First-principles data

## C1 Ta1 W1 (No. 156), neutral tantalum on the tungsten site (Ta_W), relative to the pure elements, supercell of 27 atoms
PBEsol results
E_form: -0.85 eV

## Ga3 In1 S3 Se1 (No. 156), neutral indium on the gallium site (In_Ga) (site 1 of 3), relative to the pure elements, supercell of 32 atoms
PET-OMAD-S (machine-learned potential) results
remark: doubtful: it includes the strain energy of another functional's geometry
E_form: 0.29 eV

## Ge3Si5 (Pmm2), neutral Si vacancy (site 5 of 5), 32-atom cell, Ge-rich
PBE results
remark: doubtful: it includes the strain energy of another functional's geometry
E_form: 3.14 eV

## Hf2CN (R-3m), neutral C vacancy, 28-atom cell, from the pure elements
r2SCAN results
E_form: 2.57 eV

## MgZn2O3 (P31m), neutral Mg-on-Zn antisite (site 2 of 2), 36-atom cell, from the pure elements
revPBE results
remark: doubtful: it includes the strain energy of another functional's geometry
E_form: -2.37 eV

## MoN (P63/mmc), neutral B interstitial, 32-atom cell, Mo-rich
PBEsol results
E_form: 4.67 eV

## Mg2 Sr1 (No. 194), neutral strontium vacancy (V_Sr), 36-atom host supercell, Mg-rich regime
MACE-MPA-0 (machine-learned potential) results
E_form: 1.15 eV

## O3 W1 (No. 63), neutral tungsten vacancy (V_W), 32-atom host supercell, W-rich regime
PBE results
remark: doubtful: the cell isn't fully relaxed
E_form: 13.69 eV

## Al3 Cu1 (No. 12), neutral copper vacancy (V_Cu), 48-atom host supercell, Cu-rich regime
PET-MAD-S 1.6 (machine-learned potential) results
E_form: 1.03 eV

## pyrite-type PtSb2 (No. 205), neutral nitrogen at an interstitial site (N_i), 24-atom host supercell, Sb-rich regime
PBE results
E_form: 3.46 eV

## NbTiS4 (P-6m2), neutral Nb vacancy, 24-atom cell, from the pure elements
PBE results
remark: doubtful: it includes the strain energy of another functional's geometry
E_form: 5.61 eV

## Ge3 N4 (No. 159), neutral native nitrogen interstitial (N_i), 28-atom host supercell, N-rich regime
SevenNet-0 (machine-learned potential) results
E_form: 3.19 eV

## Sn2Si5Ge7 (Imm2), neutral Ge-on-Sn antisite, 28-atom cell, from the pure elements
PBEsol results
E_form: -0.16 eV

## Mo1 Nb1 S4 (No. 187), neutral niobium on the molybdenum site (Nb_Mo), in-plane strain: -1.2% biaxial, plane: (0001), cell size: 24 atoms, μi = μi(pure element)
PET-MAD-S 1.6 (machine-learned potential) results
remark: doubtful: it includes the strain energy of another functional's geometry
E_form: -0.64 eV

## C1 Hf1 N3 Ti3 (No. 160), neutral hafnium vacancy (V_Hf), in-plane strain: +4.5% biaxial, plane: (0001), cell size: 32 atoms, μi = μi(pure element)
optB86b-vdW results
remark: doubtful: it includes the strain energy of another functional's geometry
E_form: 3.75 eV

## Hf2TaC3 (Immm), neutral C vacancy (site 1 of 2), 30-atom cell, from the pure elements
PBEsol results
E_form: 1.08 eV

## Ge1 Sn3 (No. 115), neutral tin on the germanium site (Sn_Ge), -1.6% biaxial (001) strain, 32-atom supercell, Ge-rich conditions
PBE results
E_form: -0.10 eV

## alpha-Si3N4 (No. 159), neutral native nitrogen interstitial (N_i), 28-atom host supercell, Si-rich regime
r2SCAN results
remark: doubtful: it includes the strain energy of another functional's geometry
E_form: 7.28 eV

## WMo2S6 (Cm), neutral S vacancy (site 5 of 6), 27-atom cell, from the pure elements
PBE+D3(BJ) results
E_form: 3.24 eV

## As1 Ca3 Cl3 (No. 221), neutral chlorine on the arsenic site (Cl_As), relative to the pure elements, supercell of 28 atoms
AM05 results
remark: doubtful: it includes the strain energy of another functional's geometry
E_form: 1.15 eV

## Hf3ZrSe8 (P2/m), neutral Se vacancy (site 4 of 4), 24-atom cell, from the pure elements
vdW-DF-C09 results
remark: doubtful: it includes the strain energy of another functional's geometry
E_form: 4.05 eV

## KFeSe2 (C2), neutral K vacancy, 32-atom cell, from the pure elements
PBEsol results
E_form: 2.57 eV

## Cu7 In1 O4 (No. 12), neutral copper vacancy (V_Cu) (site 3 of 4), relative to the pure elements, supercell of 24 atoms
SevenNet-l3i5 (machine-learned potential) results
remark: doubtful: it relaxed to a cell whose proportions differ from the given one's by over 8%
E_form: 0.47 eV

## Ga1 In1 N5 Sc3 (No. 8), neutral scandium vacancy (V_Sc) (site 3 of 3), relative to the pure elements, supercell of 30 atoms
PBEsol results
E_form: 9.24 eV